First-principles data

formula	space group	functional	formation energy [eV/atom]
RbCrS2O6	P6_3mc	PBE+U	-2.0